{"formula": "MnHC2O3", "sg": "P2_1/c", "xc": "DFT (r2SCAN)", "average Bader volume of Mn [Å^3]": 10.4, "average Bader volume of H [Å^3]": 2.0, "average Bader volume of C [Å^3]": 7.0, "average Bader volume of O [Å^3]": 15.5}